Formula, Symmetry, Method, net magnetic moment μ [μB/atom]
As2SbY3, P-3m1, r²SCAN+rVV10, 0.00